Ge<sub>3</sub>Se<sub>4</sub> [Pbam, #55] by GGA-PBEsol (remark: without LO-TO splitting) -> highest optical phonon frequency at Γ 234 1/cm